Crystal, Symmetry, System, Functional, Remark, Isotropic ⁷³Ge hyperfine coupling a [MHz], Axial ⁷³Ge hyperfine coupling b (A∥ = a + 2b) [MHz]
rutile germanium(IV) oxide, -, "osmium-on-germanium substitution, charge +1, spin 3/2, about D2h symmetry, nucleus: Ge with 6 O at 1.84 to 1.91 Å, 2.94 Å from the atom with the most spin, mean of 2 alike", DD-PBE0 on HSE06 geometries, the ground state is unsure; the isotropic part lacks core polarization, -10.8, -0.41
diamond-cubic germanium, Fd-3m, "phosphorus substitutional next to the vacancy, at the measured lattice, charge 0, spin 1/2, about Cs symmetry, nucleus: Ge with 4 Ge at 2.44 to 2.47 Å, 4.18 Å from the atom with the most spin, mean of 2 alike", r2SCAN on HSE06 geometries, "probably depends on the cell's size; sensitive to the k-mesh; rough, as it's sensitive to the k-mesh; the isotropic part lacks core polarization", -7.61, -2.43